Task: estimate the RPA@r2SCAN result for ordered Rb0.5K0.5TlS (Pm).
Answer: energy relative to the composition-weighted average of RbTlS and KTlS in their P3m1 forms -0.404 meV per atom